Calculated properties

Ba2WO5 (barium tungsten oxide) [Pnma, No. 62], Fe replacing W, 1/4 substitution
functional: PBEsol+U
net spin magnetic moment per cell: 4 μB
largest local magnetic moment (spin contribution): 2.713 μB

lanthanum zirconate (La2Zr2O7) [Fd-3m, No. 227], Sb replacing Zr, 1/8 substitution
functional: r2SCAN+D3(BJ)-ATM
net spin magnetic moment per cell: 1 μB
largest local magnetic moment (spin contribution): 0.207 μB

RuAgF6 [P-31c], Fe substituting for Ru, 1 in 6
functional: optB88-vdW
net spin magnetic moment per cell: 18 μB
largest local magnetic moment (spin contribution): 2.539 μB

ilmenite-type magnesium metagermanate [R-3, No. 148], Ni replacing Mg, 1/8 substitution
functional: DFT (r2SCAN)
net spin magnetic moment per cell: 1.999 μB
largest local magnetic moment (spin contribution): 1.672 μB
median ħω of optical transitions: 11.55 eV

monoclinic BaCO3 [P21/m], neutral Cu interstitial, 40-atom cell
functional: vdW-DF2
net spin magnetic moment per cell: 1 μB
largest local magnetic moment (spin contribution): 0.458 μB

gallium antimonide-I, Ag replacing Ga, 3.7% Ag-doped
functional: DFT (PBEsol)
remark: doubtful: the moment doesn't fit the electron count, so bands are partly filled on this k-mesh
net spin magnetic moment per cell: 0.731 μB
largest local magnetic moment (spin contribution): 0.053 μB

Sr2PbO4-type cadmium stannate, Ru replacing Cd, 1/8 substitution
functional: DFT (PBEsol)
remark: doubtful: the moment doesn't fit the electron count, so bands are partly filled on this k-mesh
net spin magnetic moment per cell: 0.562 μB
largest local magnetic moment (spin contribution): 0.387 μB

AuAlClBr3, Se replacing Br (site 2 of 3) in a sheet, 1/18 substitution
functional: PBEsol+SOC
net spin magnetic moment per cell: 0.994 μB
largest local magnetic moment (spin contribution): 0.353 μB
maximum absolute site-resolved orbital moment m_orb: 0.128 μB

eitelite Na2MgC2O6, B replacing C, 1/8 substitution
functional: mBJ
net spin magnetic moment per cell: 1 μB
largest local magnetic moment (spin contribution): 0.343 μB

PbN3Cl [P21/m, No. 11], neutral N vacancy defect (site 1 of 3), 40-site supercell
functional: r2SCAN+rVV10
net spin magnetic moment per cell: 1 μB
largest local magnetic moment (spin contribution): 0.151 μB

K2NiF4-type strontium orthotitanate, Ag replacing Ti, 1/5 substitution
functional: DFT (PBEsol)
net spin magnetic moment per cell: 1 μB
largest local magnetic moment (spin contribution): 0.353 μB

InNH5OF4 [P-1], neutral H vacancy (site 3 of 5), 24-atom cell
functional: DFT (PBEsol)
net spin magnetic moment per cell: 1 μB
largest local magnetic moment (spin contribution): 0.535 μB

ordered In0.2Al0.8P0.8As0.2 [Imm2, No. 44], neutral Al vacancy defect (site 2 of 4), 30-site supercell
functional: TM
remark: doubtful: the moment doesn't fit the electron count, so bands are partly filled on this k-mesh
net spin magnetic moment per cell: 2.19 μB
largest local magnetic moment (spin contribution): 0.247 μB

BaSrSi (barium strontium silicide) [Pnma, No. 62], neutral Sr vacancy defect, 24-site supercell
functional: SOGGA11
remark: doubtful: the moment doesn't fit the electron count, so bands are partly filled on this k-mesh
net spin magnetic moment per cell: 1.32 μB
largest local magnetic moment (spin contribution): 0.095 μB

Rb2Sb2Al2O7 [P-3m1, No. 164], F replacing O (5-fold site), 1/14 substitution
functional: DFT (r2SCAN)
net spin magnetic moment per cell: 1 μB

TaRu2In intermetallic [P4/mmm, No. 123], Ge replacing In, 1/8 substitution
functional: DFT (PBEsol)
remark: doubtful
net spin magnetic moment per cell: 0.283 μB
largest local magnetic moment (spin contribution): 0.017 μB

TlIrCrO6 [P312], neutral F interstitial, 27-atom cell
functional: DFT (PBEsol)
remark: doubtful
net spin magnetic moment per cell: 2.47 μB

potassium aurate (KAuO2) [Cmcm, No. 63], neutral K vacancy defect, 48-site supercell
functional: DFT (r2SCAN)
net spin magnetic moment per cell: 1 μB
largest local magnetic moment (spin contribution): 0.043 μB

ilmenite-type zinc metatitanate, Ga replacing Zn, 1/8 substitution
functional: DFT (PBEsol)
net spin magnetic moment per cell: 1 μB
largest local magnetic moment (spin contribution): 0.099 μB

Cd2Zn2S3Se [R3m], Au substituting for Cd (site 1 of 4), 1 in 12
functional: DFT (PBEsol)
remark: doubtful
net spin magnetic moment per cell: 0.361 μB
largest local magnetic moment (spin contribution): 0.063 μB

Ti2Si5C7 [R3m, No. 160], N replacing C (site 6 of 7), 14.3% N-doped
functional: N12
remark: doubtful
net spin magnetic moment per cell: 0.284 μB
largest local magnetic moment (spin contribution): 0.194 μB

Na2LaO6I [R-3, No. 148], N replacing O, 1/18 substitution
functional: DFT (r2SCAN)
net spin magnetic moment per cell: 1 μB
largest local magnetic moment (spin contribution): 0.695 μB

BaNi2As2O8 [R-3, No. 148], P replacing As, 1/8 substitution
functional: DFT (PBEsol)
net spin magnetic moment per cell: 16 μB
largest local magnetic moment (spin contribution): 1.569 μB

Mg2Y3CrS8 (magnesium yttrium chromium sulfide) [R-3m, No. 166], P replacing S (next to 1 Mg and 3 Y), 1/16 substitution
functional: DFT (PBEsol)
remark: doubtful: the moment doesn't fit the electron count, so bands are partly filled on this k-mesh
net spin magnetic moment per cell: 6.556 μB
largest local magnetic moment (spin contribution): 2.796 μB

In3Al2N3P2 [Cm, No. 8], neutral In vacancy defect (site 3 of 3), 30-site supercell
functional: DFT (PBEsol)
remark: doubtful: the moment doesn't fit the electron count, so bands are partly filled on this k-mesh
net spin magnetic moment per cell: 0.833 μB
largest local magnetic moment (spin contribution): 0.241 μB

Na2PdSe2 (sodium palladium selenide) [Cmc21, No. 36], Cl replacing Se (site 2 of 2), 12.5% Cl-doped
functional: optB88-vdW
remark: doubtful
net spin magnetic moment per cell: 0.333 μB
largest local magnetic moment (spin contribution): 0.082 μB

RuAl2 intermetallic [Fddd, No. 70], Mn replacing Ru, 25% Mn-doped
functional: TASK
net spin magnetic moment per cell: 1.039 μB
largest local magnetic moment (spin contribution): 2.494 μB

Zr3GeO8 [I-42m, No. 121], Re replacing Zr (4-fold site), 1/12 substitution
functional: r2SCAN+rVV10
net spin magnetic moment per cell: 1 μB
largest local magnetic moment (spin contribution): 0.542 μB

CrAuSe4 (chromium gold selenide) [P2/m, No. 10], neutral Au antisite on the Se site (next to 2 Cr and 1 Se), 24-site supercell
functional: r2SCAN+rVV10
remark: doubtful: the moment doesn't fit the electron count, so bands are partly filled on this k-mesh
net spin magnetic moment per cell: 0.733 μB
largest local magnetic moment (spin contribution): 3.140 μB

zinc-blende aluminum nitride, Ag replacing Al, 1/27 substitution
functional: DFT (PBEsol)
net spin magnetic moment per cell: 2 μB
largest local magnetic moment (spin contribution): 0.397 μB

La2TeH4 [R-3m, No. 166], P replacing Te, 25% P-doped
functional: mBJ
net spin magnetic moment per cell: 1 μB
largest local magnetic moment (spin contribution): 0.363 μB

ordered Cs1.5K0.5S [P-4m2, No. 115], Sr replacing Cs (site 2 of 3), 1/12 substitution
functional: DFT (r2SCAN)
remark: doubtful
net spin magnetic moment per cell: 0.108 μB
largest local magnetic moment (spin contribution): 0.006 μB